Simulation summary

r2SCAN+rVV10 predicts that a C atom (in a molecule with no bond to the surface; bonded to 2 H and 2 C; one of 2 alike) of intact adsorbed BuNH2 on α-cristobalite SiO₂ (101) with silanol number αOH = 4.9 nm⁻² (single silanols) (coverage 0.61 per nm²) has a C-H bond length (min) of 1.09 Å, a C-H bond length (max) of 1.10 Å, an internuclear distance of the carbon-carbon bond of 1.52 Å and a vertical position with respect to the top non-H surface atom prior to adsorption of 1.8 Å.
r²SCAN predicts that Sn at the fcc Au Σ7 (321)[1̄11] symmetric tilt GB (one solute atom per 0.95 nm²) (remark: only its sign was checked against measurements) has a Rice-Wang embrittlement energy per solute atom, signed negative for embrittlers and positive for cohesion enhancers, solute at its lowest-energy site on either fracture surface of -0.63 eV and a ΔW_sep (solute at its lowest-energy fracture-surface site) of -0.11 J m-2.
HSE06+D3(BJ)//r2SCAN+rVV10 predicts that the Au_6 cluster on a 1T-HfS₂ monolayer (lowest form found, unreacted with the surface) (remark: the same calculation in r2SCAN+rVV10 missed its lab check; rests on an intact structure that is metastable against reacting with the surface; the program warned about an electronic state; the flat form isn't level) has a binding energy per atom relative to isolated adatoms (positive = bound) of 1.25 eV.
DD-r2SCAN gives Tc on Hf's site in monoclinic HfO2 (space group P21/c) (net spin 2 μB at charge -1 and 1 μB at charge -2) (remark: the host also self-traps holes; such values missed their lab check) a FWHM at 0 K of the luminescence from hole capture by a centre of charge -2 of 0.54 eV.
GGA-PBEsol predicts that InP (space group F-43m) (under a constant hydrostatic pressure of 8 GPa, in tension along [111], other stresses relaxed, stress and strain counted from the hydrostatic state) has a σ_true at 1% tensile strain of 1.14 GPa, a σ_true at 2.5% tensile strain of 2.89 GPa, a σ_true at 5% tensile strain of 5.92 GPa, a σ_true at 7.5% tensile strain of 9.00 GPa, a σ_true at 10% tensile strain of 12.0 GPa and a σ_true at 12.5% tensile strain of 14.9 GPa.
r2SCAN with HSE06 band edges gives Kᵢ in 4H-silicon carbide (remark: the carriers may be the host's own; a lower state may be missing; a further charge may be stable) a single stable charge state of the dopant of 1 e.
HISS predicts that a-HfO₂/a-In₃GaZn₂O₈ interface with a nearby oxygen vacancy (5.1 Å into the amorphous HfO2 from interface 1, total charge +2, reaction: H in the O vacancy + H on a nearby anion → the vacancy + H2) (remark: one path at one site in one model; the reactants have a lower arrangement; not checked against measurements) has an ETS − EIS of 0.66 eV and a reaction energy (negative = exothermic) of 0.05 eV.
HSE06 on r2SCAN geometries predicts that a Ga atom (bonded to 4 O; 3.61 Å from the defect) at an O vacancy holding two H (charge 0; as two H on metals; the missing O was bonded to 1 In, 1 Ga and 1 Zn; nearest metals Zn at 2.1 Å, In at 2.1 Å, Zn at 2.7 Å, Ga at 3.0 Å and Ga at 3.1 Å) in a-InGaZnO₄ (cooling rate 3 K/ps) (remark: such values missed their lab check; a learned potential made the glass) has a ⁷¹Ga C_Q of 24.3 MHz.